Calculated properties

InAlO3 (R32) / MACE-MPA-0 (machine-learned potential) / elastic stiffness c44: 79.93 GPa / Poisson's ratio (Hill): 0.299 / polycrystalline longitudinal sound velocity: 7.199 km s⁻¹ / transverse elastic wave velocity in the polycrystal: 3.855 km s⁻¹ / θD from the mean sound velocity: 579.1 K
Ta2MnFe intermetallic (#123) / MACE-MPA-0 (machine-learned potential) / elastic stiffness c44: 94.15 GPa / Poisson's ratio (Hill): 0.319 / polycrystalline longitudinal sound velocity: 5.223 km s⁻¹ / transverse elastic wave velocity in the polycrystal: 2.694 km s⁻¹ / θD from the mean sound velocity: 370.3 K
LaScIn6 intermetallic (#123) / SevenNet-l3i5 (machine-learned potential) / elastic stiffness c44: 14.91 GPa
Pt (Fm-3m) / optB88-vdW / elastic stiffness c44: 67.11 GPa [experiment: C44 76.5 GPa (single crystal, 300 K)]
WRu3 intermetallic (#221), on the lattice of NbRu3 / r2SCAN+rVV10 / elastic stiffness c44: 228.6 GPa / Poisson's ratio (Hill): 0.260 / polycrystalline longitudinal sound velocity: 6.151 km s⁻¹ / transverse elastic wave velocity in the polycrystal: 3.502 km s⁻¹ / θD from the mean sound velocity: 475.7 K
Zn6SSe3Te2 (#156) / PET-OMat-S (machine-learned potential) / elastic stiffness c44: 21.42 GPa
rock-salt NbC (Fm-3m) / LDA / elastic stiffness c44: 182.0 GPa [experiment: C44 150 GPa (rock salt, single crystal)]
ordered Hg0.5Zn0.5Se0.5Te0.5 (#160) / PBE (remark: doubtful) / elastic stiffness c44: 15.56 GPa / Poisson's ratio (Hill): 0.321 / polycrystalline longitudinal sound velocity: 3.175 km s⁻¹ / transverse elastic wave velocity in the polycrystal: 1.632 km s⁻¹ / θD from the mean sound velocity: 175.2 K
anti-Ruddlesden-Popper Sr4Sb2O (I4/mmm) / SevenNet-0 (machine-learned potential) / elastic stiffness c44: 9.42 GPa / Poisson's ratio (Hill): 0.327 / polycrystalline longitudinal sound velocity: 3.618 km s⁻¹ / transverse elastic wave velocity in the polycrystal: 1.835 km s⁻¹ / θD from the mean sound velocity: 195.2 K
MnFeCoNi intermetallic (#156) / MACE-MPA-0 (machine-learned potential) / elastic stiffness c44: 61.35 GPa / Poisson's ratio (Hill): 0.306 / polycrystalline longitudinal sound velocity: 5.650 km s⁻¹ / transverse elastic wave velocity in the polycrystal: 2.987 km s⁻¹ / θD from the mean sound velocity: 446.7 K [experiment: MnFeCoNi (Fm-3m): Poisson's ratio 0.22 (polycrystal)]
Cd4Mg2S3Se3 (#156) / PET-OMat-S (machine-learned potential) / elastic stiffness c44: 14.88 GPa / Poisson's ratio (Hill): 0.350 / polycrystalline longitudinal sound velocity: 4.065 km s⁻¹ / transverse elastic wave velocity in the polycrystal: 1.953 km s⁻¹ / θD from the mean sound velocity: 218.0 K
Sr2ZrRuO6 (strontium zirconium ruthenium oxide) (#123) / SevenNet-0 (machine-learned potential) / elastic stiffness c44: 54.55 GPa
TaCuAl10 intermetallic (#148) / PET-OMat-S (machine-learned potential) / elastic stiffness c44: 28.23 GPa / Poisson's ratio (Hill): 0.343 / polycrystalline longitudinal sound velocity: 5.515 km s⁻¹ / transverse elastic wave velocity in the polycrystal: 2.697 km s⁻¹ / θD from the mean sound velocity: 357.0 K
Ga2AlBN2As2 (P3m1) / MACE-MPA-0 (machine-learned potential) / elastic stiffness c44: 32.74 GPa
B2 AgMg / PBE / elastic stiffness c44: 49.05 GPa [experiment: C44 51.7 GPa (beta', single crystal, 77 K)]
La3Sn (Pm-3m) / LDA / elastic stiffness c44: 33.91 GPa / Poisson's ratio (Hill): 0.280 / polycrystalline longitudinal sound velocity: 3.417 km s⁻¹ / transverse elastic wave velocity in the polycrystal: 1.890 km s⁻¹ / θD from the mean sound velocity: 201.1 K